Sn2GePb5 [R3m] by r2SCAN+SOC => E_f 0.15 eV atom⁻¹